First-principles data

Crystal; Symmetry; Case; Functional; Remark; Result
MnCo₃Pt₂Ni₂; P4̄m2, no. 115; -; vdW-DF-cx; -; "electronic DOS in a window of about ±0.2 eV centered on the Fermi energy 1.117 states/eV per atom; spin polarisation near the Fermi level -21.99 %; max. atomic spin moment ms 3.269 μB"
Rh5Al3; Cmmm; -; BLYP; -; electronic DOS in a window of about ±0.2 eV centered on the Fermi energy 0.612 states/eV per atom
LiPt₄PdSb; P4/mmm, no. 123; -; DFT-HSE06; -; electronic DOS in a window of about ±0.2 eV centered on the Fermi energy 0.374 states/eV per atom
SnZrMoSe₆; P3m1, no. 156; -; DFT-HSE06; -; electronic DOS in a window of about ±0.2 eV centered on the Fermi energy 0.149 states/eV per atom
Ca2RuCoSn4; Amm2; +0.5% biaxial strain in the (001) plane; DFT-r2SCAN; -; "electronic DOS in a window of about ±0.2 eV centered on the Fermi energy 0.489 states/eV per atom; strain-induced change in total energy 0.603 meV atom⁻¹; half-trace of the in-plane stress tensor (compression negative) 0.872 GPa"
RuNi4Si5; Cmmm; -; MVS; -; electronic DOS in a window of about ±0.2 eV centered on the Fermi energy 0.305 states/eV per atom
La₂AuCdSi₂; P6̄m2, no. 187; -; DFT-HSE06; -; electronic DOS in a window of about ±0.2 eV centered on the Fermi energy 0.585 states/eV per atom
MoSiC₂; P4̄m2, no. 115; at 5 GPa; DFT-PBEsol; -; "electronic DOS in a window of about ±0.2 eV centered on the Fermi energy 0.669 states/eV per atom; ⟨vF⟩ 3.942 10⁵ m/s"
Hf₃FeRh₂; P4/mmm, no. 123; -; PBEsol+SOC; -; "electronic DOS in a window of about ±0.2 eV centered on the Fermi energy 0.743 states/eV per atom; max. atomic spin moment ms 0.523 μB; magnitude of the largest atomic orbital magnetic moment 0.017 μB"
Ni₃Pt; P6₃/mmc, no. 194; constrained to the Ni₃Fe lattice; optPBE-vdW; -; "electronic DOS in a window of about ±0.2 eV centered on the Fermi energy 1.685 states/eV per atom; spin polarisation near the Fermi level -61.00 %; max. atomic spin moment ms 0.602 μB"
Ge₃S₂Te₄; P3m1, no. 156; constrained to the Hf₃S₂Te₄ lattice; rev-vdW-DF2; -; electronic DOS in a window of about ±0.2 eV centered on the Fermi energy 0.750 states/eV per atom
MgAuP; P6₃/mmc, no. 194; -; optB88-vdW; -; electronic DOS in a window of about ±0.2 eV centered on the Fermi energy 0.199 states/eV per atom
VCrB2; Amm2; -; DFT-PBEsol; -; "electronic DOS in a window of about ±0.2 eV centered on the Fermi energy 0.550 states/eV per atom; ⟨vF⟩ 3.507 10⁵ m/s"
V₄W₃; I4/mmm, no. 139; sheared by +2.4% between the [110] and [001] axes; DFT-r2SCAN; -; "electronic DOS in a window of about ±0.2 eV centered on the Fermi energy 0.985 states/eV per atom; strain-induced change in total energy -0.064 meV atom⁻¹; shear stress component 0.360 GPa"
NiAu; R3̄m, no. 166; -; WC; -; "electronic DOS in a window of about ±0.2 eV centered on the Fermi energy 1.322 states/eV per atom; ⟨vF⟩ 2.861 10⁵ m/s; spin polarisation near the Fermi level -67.28 %; max. atomic spin moment ms 0.458 μB"
Co2PtNi; P4/mmm; -1.6% biaxial strain in the (001) plane; DFT-PBEsol; -; "electronic DOS in a window of about ±0.2 eV centered on the Fermi energy 1.002 states/eV per atom; ⟨vF⟩ 3.395 10⁵ m/s; spin polarisation near the Fermi level -59.93 %; max. atomic spin moment ms 1.749 μB; strain-induced change in total energy 7.283 meV atom⁻¹; half-trace of the in-plane stress tensor (compression negative) -6.196 GPa"
Ba4NiP; P2/m; on the lattice of Ba4PtP; DFT (LDA); -; electronic DOS in a window of about ±0.2 eV centered on the Fermi energy 0.567 states/eV per atom
TaPd₂Au; R3̄m, no. 166; -; OFR2; -; "electronic DOS in a window of about ±0.2 eV centered on the Fermi energy 0.654 states/eV per atom; ⟨vF⟩ 5.592 10⁵ m/s"
Fe₂Pd; P3̄m1, no. 164; -; WC; -; "electronic DOS in a window of about ±0.2 eV centered on the Fermi energy 1.146 states/eV per atom; spin polarisation near the Fermi level -77.98 %; max. atomic spin moment ms 2.878 μB"
TiNi; P4/nmm; -; DFT (LDA); -; "electronic DOS in a window of about ±0.2 eV centered on the Fermi energy 1.163 states/eV per atom; ⟨vF⟩ 2.334 10⁵ m/s"
Lu₃ScHfN₄; Cm, no. 8; sheared by +4.5% between the [010] and [100] axes; DFT-r2SCAN; -; "electronic DOS in a window of about ±0.2 eV centered on the Fermi energy 0.314 states/eV per atom; strain-induced change in total energy 9.529 meV atom⁻¹; shear stress component 4.759 GPa"
Nb₃W₄Mo; P4/mmm, no. 123; under uniaxial strain of -3% in the [110] direction, other dimensions fixed; DFT-r2SCAN; -; "electronic DOS in a window of about ±0.2 eV centered on the Fermi energy 0.449 states/eV per atom; strain-induced change in total energy 19.82 meV atom⁻¹; uniaxial tensile stress (negative in compression) -12.75 GPa"
ScCoF₆; R3̄, no. 148; constrained to the TlCoF₆ lattice; BEEF-vdW; doubtful: the average over energy may be far from the value at the Fermi level itself, and can even change the other way; electronic DOS in a window of about ±0.2 eV centered on the Fermi energy 0.665 states/eV per atom
anti-CdI2-type Ti2O; P-3m1; -; vdW-DF3-opt2; -; "electronic DOS in a window of about ±0.2 eV centered on the Fermi energy 0.352 states/eV per atom; ⟨vF⟩ 3.902 10⁵ m/s"